Formula, Space group, Functional, DOS(EF) [states/eV per atom], Spin polarization P close to the Fermi level [%], Largest atomic spin magnetic moment [μ_B]
V3S4Se2, "P-3m1, #164", rVV10, 0.490, -0.93, 0.736